r²SCAN gives SnSi7 (Cmm2) an energy of formation of 0.17 eV/atom. LDA gives Na3InCl6 (R-3) (remark: doubtful: it includes the strain energy of another functional's geometry) an energy of formation of -1.69 eV/atom. RPA@r²SCAN predicts that RhPt2Sn (P4/mmm) has an energy of formation of -0.44 eV/atom. r²SCAN+rVV10 predicts that HfZrTi2S8 (P3m1) has an energy of formation of -1.71 eV/atom. HSE06 gives WRh3 (P6_3/mmc) an energy of formation of -0.35 eV/atom. PBEsol gives V2AgCu (P4mm) an energy of formation of 0.20 eV/atom. r²SCAN gives LaAuS2 (Pnnm) an energy of formation of -1.62 eV/atom. PBEsol predicts that Mg3SSeTe (Imm2) has an energy of formation of -1.13 eV/atom. HSE06 predicts that Zn2Cd2SSe2Te (Amm2) has an energy of formation of -0.72 eV/atom. MACE-MPA-0+D3(BJ) (machine-learned potential) gives Ba2CaO3 (Immm) an energy of formation of -2.80 eV/atom. RPA@r²SCAN gives ZrPd2 (I4/mmm) an energy of formation of -0.81 eV/atom. HSE06 gives Ti3O (R-3c) an energy of formation of -1.47 eV/atom. PET-OMat-S (machine-learned potential) predicts that ZnAgGaSe2S (P1) has an energy of formation of -0.55 eV/atom. HSE06 predicts that CaPtTe (I41md) has an energy of formation of -1.14 eV/atom. BEEF-vdW gives TaRu5Al4 (P4/mmm) an energy of formation of -0.67 eV/atom. TPSS gives HfSb2 (P4/nmm) an energy of formation of -0.39 eV/atom. PET-OMat-S (machine-learned potential) predicts that Ti2W3CN4 (P3m1) has an energy of formation of -0.85 eV/atom. HSE06 gives PtAlO4 (Cmmm) (remark: doubtful: it includes the strain energy of another functional's geometry) an energy of formation of -1.41 eV/atom. PET-MAD-S 1.6 (machine-learned potential) gives Li2ScYSe4 (P2/m) an energy of formation of -1.90 eV/atom. r²SCAN+rVV10 predicts that SrCo2Al3 (P6/mmm) has an energy of formation of -0.17 eV/atom. r²SCAN gives Cd2Zn2S3Te (P3m1) an energy of formation of -0.72 eV/atom. HSE06 predicts that BaAu2TiTe4 (I222) has an energy of formation of -0.78 eV/atom. rVV10 gives Pd2Sn2SeS5 (Cm) an energy of formation of -0.41 eV/atom. vdW-DF2 predicts that Mg2VI6 (P-31m) has an energy of formation of -1.19 eV/atom. SevenNet-0 (machine-learned potential) gives Ca2HfZrGe2O10 (P-1) an energy of formation of -2.80 eV/atom. PET-MAD-S 1.6 (machine-learned potential) predicts that BaCu2InSn (I-4m2) has an energy of formation of -0.27 eV/atom. RPA@r²SCAN predicts that VRu3B (Pm-3m) has an energy of formation of -0.06 eV/atom. LAK gives Fr5HCl4 (I4/m) (remark: doubtful: it includes the strain energy of another functional's geometry) an energy of formation of -1.80 eV/atom. LDA gives HfV3O8 (Immm) (remark: doubtful: it includes the strain energy of another functional's geometry) an energy of formation of -3.05 eV/atom. SevenNet-0+D3(BJ) (machine-learned potential) predicts that KRbHgTe (F-43m) has an energy of formation of -0.75 eV/atom. LDA predicts that HfZrS4 (C2/c) (remark: doubtful: it includes the strain energy of another functional's geometry) has an energy of formation of -1.68 eV/atom. HSE06 gives ZrHf2Ru (P4mm) an energy of formation of -0.38 eV/atom.